First-principles data

Compound; Space group; Case; Theory; Remark; Result
zinc-blende GaP; F-43m; Ir on Ga's site, net spin 0 μB at charge 0 and 1 μB at charge -1, in a metastable form at charge -1; r2SCAN; "the spin is unsure; such values missed their lab check"; "PL FWHM (0 K, electron capture, initial charge 0) 0.12 eV; luminescence band width at 0 K for capture of a hole by the defect with charge -1 0.13 eV"
bare β-Ga2O3(010); -; reaction GaCl3(DME)* + 3 H* (on O) → Ga vacancy holding 3 H + GaCl3(DME)(g) (DME = 1,2-dimethoxyethane) at a top Ga atom (originally bonded to 3 O), 1.37 nm² cell; rev-vdW-DF2//r2SCAN+rVV10; "not checked against measurements; a state may be metastable; the surface is metastable, as it has a lower form"; energy cost of releasing the etch product from the surface into the gas phase 3.06 eV
Ta(CH3O)5(NH) adsorbed on N-terminated ε-TaN(10-11); -; -; r2SCAN+rVV10//rev-vdW-DF2; the same calculation in rev-vdW-DF2 missed its lab check; formation energy referenced to solid Ta and gas-phase CH4, H2O, NH3 and H2 -3.53 eV
zinc oxide; -; ruthenium dopant on a zinc site, charge 0, spin 2, about Cs symmetry, nucleus: O with 4 Zn at 1.97 to 1.98 Å, 3.59 Å from the atom with the most spin; r2SCAN on HSE06 geometries; in a test radical the isotropic part was over 25% off the all-electron value; "isotropic ¹⁷O HFCC -0.72 MHz; ¹⁷O anisotropic HFCC A_aniso (A∥ = A_iso + 2A_aniso) -0.37 MHz"
BSG (Si30B8O72, B:Si = 4:15); -; one CO2 molecule, lowest-energy interstitial site of one cell, centre 2.85 Å from the nearest pristine host atom, shortest contact with the host C···O 2.86 Å, static configuration; r2SCAN+rVV10; the glass is a bond-switching model; "molecular Bader charge -0.01 e; length of the molecule's longest bond 1.170 angstrom; maximum host-atom displacement 0.08 angstrom; strain energy of the glass network 0.02 eV"
fluorinated monoclinic HfO2(-111), with 18.3 F per nm²; -; "F atom (bonded to C; one of 2 alike) of intact adsorbed CHF3, coverage 0.76 per nm²"; r2SCAN ΔSCF on r2SCAN+rVV10 geometries; "its lab check passed, but had no case like this; the surface is metastable, as it has a lower form"; F 1s binding energy (referenced to the vacuum level of the adsorbate-free surface, calibrated to one measured line) 694.41 eV
bare β-Si3N4(10-10); -; "surface N atom (bonded to 3 Si, and to Al of the adsorbate; level with the adsorbate-free surface's top heavy atom) beside reacted AlCl3 (split into AlCl (on N) and 2 × Cl (on Si)), coverage 0.76 per nm²"; r2SCAN on r2SCAN+rVV10 geometries; other products may be lower; "atoms-in-molecules (AIM) charge on N in the ground state -2.33 e; Bader charge on core-ionised N, counting the hole's positive charge -1.75 e"
gaseous diethyl ether (Et2O); -; O atom (bonded to 2 C), isolated molecular species; all-electron r2SCAN ΔSCF on r2SCAN+rVV10 geometries; -; O 1s binding energy shift relative to O bonded to 2 H in gas-phase H2O -1.81 eV